First-principles data

[transition-state theory on r²SCAN+rVV10] H-covered 4H-SiC(0001), reaction AlCH3(g) + H* → AlH(CH3)* (insertion in a surface bond) at a surface Si atom, 0.98 nm² cell (remark: not checked against measurements): log10 of the rate of crossing the barrier in s⁻¹ (from the gas at 1 Torr, per free site, 1100 °C) = 1.6, log10 of the rate of crossing the barrier in s⁻¹ (from the gas at 1 Torr, per free site, 1350 °C) = 1.8, log10 of the rate of crossing the barrier in s⁻¹ (from the gas at 1 Torr, per free site, 1600 °C) = 2.0
[scalar-relativistic r²SCAN] isolated system of one neutral helium atom and one neutral calcium atom, putative electronic ground state: highest occupied orbital energy (2 Å apart) = -3.42 eV, highest occupied orbital energy (2.2 Å apart) = -3.47 eV, highest occupied orbital energy (2.4 Å apart) = -3.53 eV, highest occupied orbital energy (2.6 Å apart) = -3.58 eV, highest occupied orbital energy (2.8 Å apart) = -3.64 eV, highest occupied orbital energy (3 Å apart) = -3.68 eV
[r²SCAN+rVV10 with HSE06 band edges] orthorhombic GeAsSe [Pnna, #52], P incorporated on the Se sublattice (PSe) (remark: such peaks were too low in GaN; this method missed its lab check on levels): emission peak if radiative (electron capture at charge 0) = 1.01 eV
[LAK ΔSCF on r²SCAN geometries] Ga-Zn-O in the amorphous phase (Ga:Zn at. ratio 5:1), Ga atom (with a share of the trapped electrons; neighbours O at 1.88, 1.90 and 1.91 Å; nearest metal Ga at 2.44 Å; 1.65 Å from the defect) at an O vacancy (charge 0; the missing O was bonded to 3 Ga; nearest metals Ga at 1.5 Å, Ga at 1.6 Å, Ga at 2.2 Å, Ga at 3.4 Å and Ga at 3.7 Å) (remark: not checked against measurements; a learned potential made the glass): core-level Ga 2p binding-energy shift (relative to its element's mean in the defect-free film) = -0.29 eV
[LC-ωPBE-D3(BJ)/SMD//B3LYP-D4] acid hydrolysis of the Si–Si bond in the silicon cluster model SiH2(SiH3)-SiH3 by H3O⁺ in aqueous solution, reactants plus 3 explicit H2O, etchant conc. 1 M, direct non-adduct route (remark: this method missed its lab check; probably too high, as the hydronium must stay beside the bond): Gibbs energy barrier at 25 °C (largest rise from the reactants or any minimum reached first) = 185.8 kJ/mol, log10 of the Eyring rate per bond in s⁻¹ (25 °C, 1 mol/L of etchant) = -19.8
[r²SCAN with semicore states] amorphous In-Ga-Zn oxide (In:Ga:Zn = 1:1:2), O atom (bonded to 2 Ga and 1 Zn at 1.84 to 2.15 Å), defect-free, quenched sample 3 (remark: such values missed their lab check; a learned potential made the glass): quadrupole coupling C_Q of ¹⁷O = 4.95 MHz
[ωB97M-V/SMD//B3LYP-D4 with 12 explicit outer waters and a learned potential's vibrations] aqueous conversion of [Si(C2H4NO2)(OH)3] (trigonal bipyramidal, singlet, ligand bound by 1 O on N and 1 carbonyl O, protonated at amide N) to [Si(C2H4NO2)(OH)3] (tetrahedral, singlet, ligand bound by 1 O on N, protonated at amide N), ligand, in any protonation state: acetohydroxamate (remark: not checked against measurements; unsure by about 10 kJ/mol): standard Gibbs energy change at 25 °C = 14.0 kJ/mol
[TASK] N vacancy with added S near the interface of SiO2 on Si3N4, depth in a-SiO2 = 1.1 Å, relative to interface 1 (remark: one site in one model; shallow levels aren't counted): stable charge with the Fermi level at the VBM of amorphous Si3N4 = 1 e, stable charge with the Fermi level at the CBM of amorphous Si3N4 = -1 e